DFT results

MnFeAl4N6 (space group R3m), wavelength: 555, thickness: 200 | GGA-PBEsol | least plasma energy over polarisations 0.06 eV | ratio of the second-greatest to the greatest of the three principal plasma energies 1 | reflectance at 555 nm 43 % | plasmonic quality −ε1/ε2 at 555 nm 0.01 | lightness L* 71 | redness a* -1
Mg14Ti7O12N9 (space group P-3m1), wavelength: 555, thickness: 200 | GGA-PBEsol | least plasma energy over polarisations 0.00 eV | ratio of the second-greatest to the greatest of the three principal plasma energies 1 | reflectance at 555 nm 10 % | plasmonic quality −ε1/ε2 at 555 nm 0.00 | lightness L* 40 | redness a* 11